Calculated properties

Q: What does HISS+SOC give for ditungsten trinitride (W2N3) [P6_3/mmc, hexagonal] ([0001] axis strained uniaxially by +3.6%)?
A: The electronic density of states near the Fermi level (within about 0.2 eV) is 0.272 states/eV per atom.

Q: What does r2SCAN give for AuAgNi2In [R3m, rhombohedral]?
A: The electronic density of states near the Fermi level (within about 0.2 eV) is 0.853 states/eV per atom.

Q: What does r2SCAN give for Ir8Ni [I4/mmm, tetragonal] (under uniaxial strain of +1.5% in the [100] direction, other dimensions fixed)?
A: The electronic density of states near the Fermi level (within about 0.2 eV) is 1.070 states/eV per atom, the E(ε) − E(0) is 5.991 meV/atom and the uniaxial tensile stress (negative in compression) is 8.884 GPa.

Task: estimate the r2SCAN result for Ti4PbSiN2 [P2/m, monoclinic].
Answer: electronic density of states near the Fermi level (within about 0.2 eV) 0.544 states/eV per atom

Q: What does r2SCAN give for Mn3Pt2Fe3 [R-3m, rhombohedral] (remark: not the ground state)?
A: The electronic density of states near the Fermi level (within about 0.2 eV) is 0.431 states/eV per atom, the spin polarisation near the Fermi level is -29.96 % and the largest local spin magnetic moment μ_spin is 3.984 Bohr magnetons.

Task: estimate the r2SCAN+D3(BJ) result for Mo2ReS4Se2 [Cm, monoclinic] (remark: doubtful: the average over energy may be far from the value at the Fermi level itself, and can even change the other way).
Answer: electronic density of states near the Fermi level (within about 0.2 eV) 0.553 states/eV per atom

Task: estimate the r2SCAN result for Ta5Cr3 [P4/mmm, tetragonal] (constrained to the Ta5Mo3 lattice).
Answer: electronic density of states near the Fermi level (within about 0.2 eV) 1.236 states/eV per atom

Task: estimate the PBEsol result for RuIrNi2Al4 [Pmm2, orthorhombic] (ε_biax = +2.25% in the (001) plane, all other strains zero).
Answer: electronic density of states near the Fermi level (within about 0.2 eV) 0.454 states/eV per atom, E(ε) − E(0) 17.74 meV/atom and mean in-plane stress σ∥ (positive = tensile) 9.594 GPa

Q: What does vdW-DF-C09 give for Ba3IrO5 [Immm, orthorhombic]?
A: The electronic density of states near the Fermi level (within about 0.2 eV) is 0.324 states/eV per atom.

Q: What does WC give for NbWSi2C4 [P3m1]?
A: The electronic density of states near the Fermi level (within about 0.2 eV) is 0.361 states/eV per atom.

Q: What does GAM give for Au4Si [P4/nmm, tetragonal]?
A: The electronic density of states near the Fermi level (within about 0.2 eV) is 0.342 states/eV per atom.

Task: estimate the r2SCAN+rVV10 result for ordered HfS0.5Se1.5 [Fmm2, orthorhombic].
Answer: electronic density of states near the Fermi level (within about 0.2 eV) 0.445 states/eV per atom

Q: What does AM05 give for Ta4RuAu [P4/mmm, tetragonal]?
A: The electronic density of states near the Fermi level (within about 0.2 eV) is 1.016 states/eV per atom.

Q: What does HSEsol give for MoNi3 [Pmmn, orthorhombic] (+1.6% (001) biaxial strain)?
A: The electronic density of states near the Fermi level (within about 0.2 eV) is 0.448 states/eV per atom, the E(ε) − E(0) is 7.875 meV/atom and the mean in-plane stress σ∥ (positive = tensile) is 7.200 GPa.

Q: What does AM05 give for Ni2Au2In3Sn [Pmm2, orthorhombic]?
A: The electronic density of states near the Fermi level (within about 0.2 eV) is 0.421 states/eV per atom.

Task: estimate the r2SCAN+rVV10 result for MnCo2B4 [Immm, orthorhombic].
Answer: electronic density of states near the Fermi level (within about 0.2 eV) 0.388 states/eV per atom, spin polarisation near the Fermi level 13.79 %, largest local spin magnetic moment μ_spin 2.120 Bohr magnetons and orbital part of the moment on the most strongly magnetic element -0.013 Bohr magnetons